Calculated properties

Task: estimate the HSE result for Be4 Se1 Te3 (#115) (at 2 GPa).
Answer: calculated minimum direct band gap 2.527 eV

Task: estimate the HSE result for Y4Al3N7 (R3m).
Answer: ΔE_f -1.36 eV atom⁻¹

Experiment gives unstrained CdTe (β, F-43m) a band gap of 1.44 eV (300 K).
Task: estimate the HSE result for zinc-blende cadmium telluride (#216) (uniaxial strain ε = +1.5% along [110]).
Answer: calculated bandgap 1.46 eV

Q: What does r²SCAN give for Ba1 Ga2 Ir1 Rh1 (#119)?
A: The phonon-induced electrical resistivity parallel to the basal plane at 300 K is 28.60 micro-ohm cm, the phonon-limited resistivity along the c axis at 300 K is 48.34 micro-ohm cm, the electron-phonon coupling strength λ is 0.153 and the 300 K electron mean free path is 19.20 nm.

Task: estimate the HSE result for Ca4AuCu (I422) (-1% biaxial strain in the (001) plane).
Answer: V/N 29.7 Å³ per atom

Q: What does PET-MAD-S 1.6 (machine-learned potential) give for Cd1 Li2 Sn1 (#216)?
A: The lowest q = 0 optical phonon frequency ν_opt (minus sign if imaginary) is 123.6 cm^-1.

Task: estimate the r2SCAN+D3(BJ) result for Cs2 I4 Se1 (#139) (ε_biax = +1.2% in the (001) plane).
Answer: lowest q = 0 optical phonon frequency ν_opt (minus sign if imaginary) 13.48 cm^-1, relative permittivity ε_r (electronic contribution, averaged over directions) 3.668 and directionally averaged long-wavelength refractive index 1.915

Task: estimate the HSE result for Hf3Si2 (P4/mbm) (-0.5% biaxial strain in the (001) plane).
Answer: near-Fermi-level density of states (DOS, window half-width ≈ 0.2 eV) 0.464 states/eV per atom, energy relative to the unstrained structure 0.897 meV atom⁻¹ and mean in-plane stress (negative in compression) -1.644 GPa